First-principles data

Q: What does r2SCAN+rVV10 give for Si substituting for P in BaNbP2O8 (P-3m1) (16.7% Si)?
A: The DOS within ~0.4 eV of E_F is 0.337 states/eV per atom.

Q: What does LDA (VWN) give for LuHCl (R-3m)?
A: The DOS within ~0.2 eV of E_F is 0.147 states/eV per atom.